First-principles data

| crystal | space group | functional | remark | ΔE$_{mix}$ vs. Cm In$_2$PAs and Cm Al$_2$PAs [meV per atom] |
|---|---|---|---|---|
| triclinic In$_3$AlP$_2$As$_2$ | P1 | HSE | doubtful: it includes the strain energy of another functional's geometry | 5.557 |
| monoclinic In$_5$AlP$_3$As$_3$ | Cm | GGA-PBE | - | 16.56 |